{"formula": "CaPbMo2O8", "sg": "P-3m1, trigonal", "xc": "r2SCAN", "hole eff. mass (ab plane) [m₀]": 4.1, "m*_h,∥c [m₀]": 1.0}
{"formula": "Sm2As4O9", "sg": "P-1, triclinic", "xc": "r2SCAN", "effective mass of holes at 9° to the ab-plane normal [m₀]": 0.95, "hole effective mass at 10° from the b axis [m₀]": 4.4, "effective mass of holes at 20° to the bc-plane normal [m₀]": 5.8}